crystal & symmetry & system & expt. & method & remark & result \\
\hline
GaIn$_{2}$YP$_{4}$ & Pmm2, orthorhombic & - & - & MACE-MPA-0 (machine-learned potential) & without LO-TO splitting & highest zone-center phonon 268 cm⁻¹ \\
SiO$_{2}$ (silicon dioxide) & P6$_{2}$22, hexagonal & - & SiO2 (α-tridymite): formation enthalpy = -909.06 kJ/mol (298 K) & DFT (LDA) & - & formation energy -3.03 eV per atom \\
As$_{2}$O$_{3}$ (diarsenic trioxide) & - & sheet & - & DFT-r2SCAN & - & ionization energy 6.36 eV \\
zinc blende gallium(III) phosphide & F$\bar{4}$3m, cubic & - & band gap = 2.26 eV (zinc blende, indirect) & DFT-HSE06 & - & theoretical band gap 2.32 eV \\
NbV$_{2}$RuO$_{8}$ & Cm, monoclinic & +1.5% [001] uniaxial strain & - & DFT-PBEsol & - & lattice constant a 12.09 Å; lattice constant b 3.855 Å; lattice constant c 6.500 Å; density 4.872 g/cm³; mean distance to the nearest neighbour 1.834 Å; shortest distance from Nb to its first shell of neighbours 1.794 Å \\
NbHfSr$_{2}$O$_{6}$ & Pmmm, orthorhombic & - & - & DFT (LDA) & - & density of states within about 0.2 eV of the Fermi level 0.224 states/eV per atom \\
K4AgAuP2 & Cm & - & - & DFT-PBE & doubtful: it includes the strain energy of another functional's geometry & formation energy -0.43 eV per atom \\
Ta$_{2}$LaCs$_{2}$O$_{8}$ & P4/mmm, tetragonal & - & - & MACE-MPA-0 (machine-learned potential) & without LO-TO splitting & highest zone-center phonon 843 cm⁻¹ \\